Calculated properties

crystal	space group	theory	volume per atom [Å³/atom]
tetragonal K2SF2Cl4	I4/mmm	TPSS	25
monoclinic Co3Ni2Mn	C2/m	GGA-PBEsol	10